Calculated properties

According to r2SCAN+rVV10, Y8ZnTe4Se3 [R-3m] has a states at the Fermi level per eV per atom of its element (Y 4d) of 0.76, a states at the Fermi level per eV per atom of its element (Zn 3d) of 0.020, a states at the Fermi level per eV per atom of its element (Te 5s) of 0.005, a states at the Fermi level per eV per atom of its element (Te 5p) of 0.12 and a states at the Fermi level per eV per atom of its element (Se 4p) of 0.056.
According to r2SCAN, ordered Zr1.5Ti0.5In [Cmmm] has a volume of 22 Å³/atom.
According to HSE06, Rb3Re2OBr10 [I4/mmm] has a computed band gap of 1.1 eV.
At the r2SCAN level, NiRh2Te4 [Fd-3m] shows an interband ε2 (3 eV) of 13 and an interband ε2 (5 eV) of 9.5.